{"compound": "Ta₂OsAl₃", "space_group": "P6₃/mmc", "system": "gap: HSE06", "method": "Meep, on PBEsol", "mask-induced best-focus difference between two pitches [nm]": 5.4, "image contrast of the mask's dense lines [%]": 97.3}